formula  space group  case  theory  remark  result
tetragonal dititanium nitride  #136  solute Pt atoms, chemical potentials bounded by the elemental phases or spontaneous vacancy formation, competing compounds not considered  optB86b-vdW on r2SCAN geometries  the same calculation in r2SCAN missed its lab check  activation energy for Ti-vacancy-mediated diffusion at equilibrium under Ti-rich conditions, referenced to the most stable site 5.93 eV; activation energy for Ti-vacancy-mediated diffusion at equilibrium under N-rich conditions, referenced to the most stable site 3.32 eV
orthorhombic titanium disilicide  #70  solute Co atoms, chemical potentials bounded by the elemental phases or spontaneous vacancy formation, competing compounds not considered  r2SCAN  this method missed its lab check; this route is in doubt  activation energy for Ti-vacancy-mediated diffusion at equilibrium under Ti-rich conditions, referenced to the most stable site 9.40 eV; activation energy for Si-vacancy-mediated diffusion at equilibrium under Ti-rich conditions, referenced to the most stable site 2.13 eV; activation energy for Ti-vacancy-mediated diffusion at equilibrium under Si-rich conditions, referenced to the most stable site 6.32 eV; activation energy for Si-vacancy-mediated diffusion at equilibrium under Si-rich conditions, referenced to the most stable site 3.81 eV
hexagonal pentatitanium trisilicide  #193  solute Au atoms, chemical potentials bounded by the elemental phases or spontaneous vacancy formation, competing compounds not considered  PBEsol on r2SCAN geometries  the same calculation in r2SCAN missed its lab check  activation energy for Ti-vacancy-mediated diffusion at equilibrium under Ti-rich conditions, referenced to the most stable site 7.27 eV; activation energy for Ti-vacancy-mediated diffusion at equilibrium under Si-rich conditions, referenced to the most stable site 4.13 eV
cubic TiRu  #221  solute Mo atoms, chemical potentials bounded by the elemental phases or spontaneous vacancy formation, competing compounds not considered  RPBE on r2SCAN geometries  the same calculation in r2SCAN missed its lab check  activation energy for Ti-vacancy-mediated diffusion at equilibrium under Ru-rich conditions, referenced to the most stable site 4.66 eV; activation energy for Ti-vacancy-mediated diffusion at equilibrium under Ti-rich conditions, referenced to the most stable site 8.59 eV